According to DFT-LDA, a sheet of 1T-SnSe2 [P-3m1] (2 layers) has a mh* (harmonic average over directions) of 0.313 m0.

According to PBE+D3, triclinic Ga3Al5Sb7As [P1, No. 1] has a mh* (harmonic average over directions) of 0.096 m0.